Computed values

PtIr3SiGe3 in Pm; DFT (PBEsol); density of states N(E) averaged over approximately EF ± 0.2 eV 0.331 states/eV per atom
ThCr2Si2-type SrCo2P2 in I4/mmm; DFT (PBE); density of states N(E) averaged over approximately EF ± 0.2 eV 0.654 states/eV per atom; near-EF spin polarization 29.75 %; maximum site-projected spin moment 0.399 μB; polarization-averaged intraband plasma energy 4.104 eV; ħω_p,ab 4.549 eV; c-axis Drude plasma frequency 3.024 eV
HfSe4Ta in P2/m, +2.25% shear, axes [010] and [001]; optB88-vdW; density of states N(E) averaged over approximately EF ± 0.2 eV 0.362 states/eV per atom
Cr2KLaO6 in P4/mmm; DFT (PBE); density of states N(E) averaged over approximately EF ± 0.2 eV 0.488 states/eV per atom; maximum site-projected spin moment 1.568 μB
AgMg2Pt in P4/mmm, +5.4% shear, axes [100] and [001]; DFT (PBEsol); density of states N(E) averaged over approximately EF ± 0.2 eV 0.331 states/eV per atom; Fermi velocity averaged over the Fermi surface 7.893 10⁵ m/s; shear stress τ 3.776 GPa
aluminium antimonide (AlSb) in Cmcm; WC; density of states N(E) averaged over approximately EF ± 0.2 eV 0.334 states/eV per atom; Fermi velocity averaged over the Fermi surface 8.466 10⁵ m/s
B2 HfRu in Pm-3m; LDA (VWN); density of states N(E) averaged over approximately EF ± 0.2 eV 0.240 states/eV per atom; Fermi velocity averaged over the Fermi surface 7.151 10⁵ m/s; polarization-averaged intraband plasma energy 4.486 eV; orientation-averaged ρλ product 20.61 10⁻¹⁶ Ω m²
AgInO in P4/mmm, in the InNaO lattice; WC; density of states N(E) averaged over approximately EF ± 0.2 eV 0.260 states/eV per atom; Fermi velocity averaged over the Fermi surface 5.524 10⁵ m/s
MoReSe4, 2D slab; DFT (PBE); density of states N(E) averaged over approximately EF ± 0.2 eV 0.470 states/eV per atom
Si in Pm-3m, at 2.5 GPa; GFN1-xTB (tight binding); density of states N(E) averaged over approximately EF ± 0.2 eV 0.617 states/eV per atom; Fermi velocity averaged over the Fermi surface 8.184 10⁵ m/s
ordered WSi0.5Ge0.5 in C2/m; r2SCAN meta-GGA; density of states N(E) averaged over approximately EF ± 0.2 eV 0.621 states/eV per atom; Fermi velocity averaged over the Fermi surface 6.887 10⁵ m/s
Zr2TiNiSi4 in Pm; PW91; density of states N(E) averaged over approximately EF ± 0.2 eV 0.507 states/eV per atom
Heusler LiAg2Sn in Fm-3m; r2SCAN meta-GGA; density of states N(E) averaged over approximately EF ± 0.2 eV 0.228 states/eV per atom; Fermi velocity averaged over the Fermi surface 12.34 10⁵ m/s
BaSrCd4Si4 in Cm, +3% biaxial strain in the (001) plane, other dimensions held; DFT (PBEsol) (remark: doubtful); density of states N(E) averaged over approximately EF ± 0.2 eV 0.334 states/eV per atom
Ni6BSi2 in P-62m, -1.6% uniaxial strain along [0001]; DFT (PBE); density of states N(E) averaged over approximately EF ± 0.2 eV 0.449 states/eV per atom
Co3SiSn3 in Cm; DFT-LDA; density of states N(E) averaged over approximately EF ± 0.2 eV 0.590 states/eV per atom
AlI2Pd5, 2D slab, +1.5% in-plane uniaxial strain perpendicular to the shortest lattice vector, other dimensions fixed; DFT (PBEsol); density of states N(E) averaged over approximately EF ± 0.2 eV 0.333 states/eV per atom; total energy per atom referenced to zero strain 1.085 meV per atom; uniaxial stress (tension positive) 1.163 N/m
TiOCl, sheet, +1.2% biaxial strain in its plane; DFT-LDA; density of states N(E) averaged over approximately EF ± 0.2 eV 0.483 states/eV per atom; total energy per atom referenced to zero strain 2.344 meV per atom; mean normal membrane stress (tension positive) 1.644 N/m
TaTiRu2 in P4/mmm, +4.5% shear strain between [110] and [001]; DFT (PBE) (remark: doubtful); density of states N(E) averaged over approximately EF ± 0.2 eV 0.876 states/eV per atom
AgAu5 in P2/m, +2.4% isotropic strain within the (001) plane; r2SCAN meta-GGA; density of states N(E) averaged over approximately EF ± 0.2 eV 0.244 states/eV per atom
InNi2 in P6_3/mmc, in the Cu2In lattice; DFT (PBE) (remark: doubtful); density of states N(E) averaged over approximately EF ± 0.2 eV 0.786 states/eV per atom
bismuth antimonide (BiSb) in Fm-3m; TPSS (remark: doubtful); density of states N(E) averaged over approximately EF ± 0.2 eV 0.162 states/eV per atom
AgBr4Sc in R-3m; DFT-LDA; density of states N(E) averaged over approximately EF ± 0.2 eV 0.959 states/eV per atom
Sb3Se2 in P-42_1m, in the Au3Se2 lattice; DFT (PBEsol); density of states N(E) averaged over approximately EF ± 0.2 eV 0.341 states/eV per atom
GePb in F-43m; DFT (PBEsol); density of states N(E) averaged over approximately EF ± 0.2 eV 0.165 states/eV per atom; Fermi velocity averaged over the Fermi surface 8.225 10⁵ m/s
C4Nb3W3 in P4mm, under 2.5 GPa pressure; r2SCAN meta-GGA; density of states N(E) averaged over approximately EF ± 0.2 eV 0.379 states/eV per atom
PbSi5Sn2 in Cmm2, +1% isotropic strain within the (001) plane; DFT-LDA; density of states N(E) averaged over approximately EF ± 0.2 eV 0.058 states/eV per atom
cubic perovskite strontium cobaltate in Pm-3m, +2% isotropic strain within the (111) plane; PBEsol+U; density of states N(E) averaged over approximately EF ± 0.2 eV 0.581 states/eV per atom; near-EF spin polarization -61.29 %; maximum site-projected spin moment 2.519 μB [lab value: SrCoO3 (cubic perovskite, Pm-3m): ordered moment 2.5 μB (single crystal, for Co, high-pressure synthesis)]
VCuI2F in P2/m; DFT-LDA; density of states N(E) averaged over approximately EF ± 0.2 eV 0.711 states/eV per atom; near-EF spin polarization 90.89 %; maximum site-projected spin moment 2.513 μB
ordered Si0.5Sn0.5 in P-3m1; r²SCAN+rVV10; density of states N(E) averaged over approximately EF ± 0.2 eV 0.267 states/eV per atom; Fermi velocity averaged over the Fermi surface 4.356 10⁵ m/s
AlCuNiRu in P4mm; RPBE; density of states N(E) averaged over approximately EF ± 0.2 eV 1.071 states/eV per atom; Fermi velocity averaged over the Fermi surface 2.469 10⁵ m/s
NiRhCo2 in R-3m; DFT (PBEsol); density of states N(E) averaged over approximately EF ± 0.2 eV 1.344 states/eV per atom; Fermi velocity averaged over the Fermi surface 2.882 10⁵ m/s; near-EF spin polarization -48.96 %; maximum site-projected spin moment 1.766 μB